DFT results

When GeSi6C (P-42m) is calculated with PBEsol, the near-Fermi-level density of states (DOS, window half-width ≈ 0.2 eV) is 0.064 states/eV per atom.
When RuTiAl (I4mm) (under +6.75% shear between [110] and [001]) is calculated with r2SCAN, the near-Fermi-level density of states (DOS, window half-width ≈ 0.2 eV) is 0.390 states/eV per atom, the mean magnitude of the group velocity on the Fermi surface is 2.583 10⁵ m/s, the spin polarization near the Fermi level is 30.09 %, the largest local magnetic moment (spin contribution) is 0.601 μ_B, the E_strain is 22.20 meV/atom and the shear stress τ is 7.152 GPa.
We ran PBEsol on BaSrCu2Zn2 (P-3m1) (remark: doubtful) and found that its near-Fermi-level density of states (DOS, window half-width ≈ 0.2 eV) is 0.602 states/eV per atom.
When ZrAu2In (Pmmm) (with the lattice vectors of ZrIr2In) is calculated with r2SCAN+SOC, the near-Fermi-level density of states (DOS, window half-width ≈ 0.2 eV) is 0.531 states/eV per atom and the mean magnitude of the group velocity on the Fermi surface is 5.529 10⁵ m/s.
When HfNb2TaN4 (P3m1) (with the lattice vectors of HfNb2VN4) is calculated with PBEsol, the near-Fermi-level density of states (DOS, window half-width ≈ 0.2 eV) is 0.183 states/eV per atom.
We ran OFR2 on ScAuAg (I4mm) (uniaxially strained by +2% along [110]) and found that its near-Fermi-level density of states (DOS, window half-width ≈ 0.2 eV) is 0.369 states/eV per atom, its mean magnitude of the group velocity on the Fermi surface is 5.501 10⁵ m/s, its E_strain is 3.962 meV/atom and its uniaxial stress σ (positive in tension) is 3.597 GPa.
When CuGeSbTe (R3m) (with the lattice vectors of CuGeAsTe) is calculated with r2SCAN, the near-Fermi-level density of states (DOS, window half-width ≈ 0.2 eV) is 0.145 states/eV per atom.
When AgTeF6 (Fm-3m) (+0.8% biaxial strain in the (111) plane) is calculated with PBEsol+D3, the near-Fermi-level density of states (DOS, window half-width ≈ 0.2 eV) is 0.169 states/eV per atom.